First-principles data

When one N2 molecule in non-crystalline Na2Si2O5 (diffusion bottleneck in a single cell, its center 0.74 Å from the closest atom of the guest-free glass, closest contact d(N–Na) = 2.34 Å) is calculated with transition-state theory on r2SCAN+rVV10 (remark: not checked against measurements; a learned potential made the glass; bonds of the glass change; what the saddle joins is unconfirmed; the barrier is only a lower bound for its path; one of the path's saddles is unconfirmed, so the barrier may be too low; a lower path may be missing; uncertain by an order of magnitude or more; a real film may be far more permeable), the log10(P in mol/m/s/Pa) for the given cell, dilute-gas regime, 25 °C is -35.2, the log10(P in mol/m/s/Pa) for the given cell, dilute-gas regime, 200 °C is -27.8 and the log10(P in mol/m/s/Pa) for the given cell, dilute-gas regime, 400 °C is -24.0.

When one NH3 molecule in amorphous SiOₓ with x = 1.5 (modelled as Si44O66) is calculated with transition-state theory on r2SCAN on r2SCAN+rVV10 geometries (remark: not checked against measurements; the glass is a bond-switching model; for the intact gas, which may also react with the glass; uncertain by an order of magnitude or more; a real film may be far more permeable; in some cells a lower path may be missing, or the gas only turns or shifts at the saddle, or one of the path's saddles is unconfirmed, so the barrier may be too low), the log10 of the permeation coefficient in mol/(m·s·Pa) (low-pressure limit, 200 °C, median of 5 cells) is -27.0, the log10 of the permeation coefficient in mol/(m·s·Pa) (low-pressure limit, 400 °C, median of 5 cells) is -23.7 and the log10 of the permeation coefficient in mol/(m·s·Pa) (low-pressure limit, 900 °C, median of 5 cells) is -19.9.